Simulation summary

Compound & Space group & Case & Functional & Remark & Result \\
\hline
B5N3As2 & Imm2 & on the lattice of B5N3P2 & r2SCAN & - & electronic DOS in a window of about ±0.2 eV centered on the Fermi energy 0.032 states/eV per atom \\
tetragonal In2Pd & No. 140 & - & LDA & doubtful & electronic DOS in a window of about ±0.2 eV centered on the Fermi energy 0.380 states/eV per atom \\
rhombohedral niobium(IV) sulfide (NbS2) & No. 166 & at 1 GPa & rVV10 & - & electronic DOS in a window of about ±0.2 eV centered on the Fermi energy 0.647 states/eV per atom; ⟨vF⟩ 4.116 10⁵ m/s \\
cubic AgTeF6 & No. 225 & - & HSEsol & - & electronic DOS in a window of about ±0.2 eV centered on the Fermi energy 0.160 states/eV per atom \\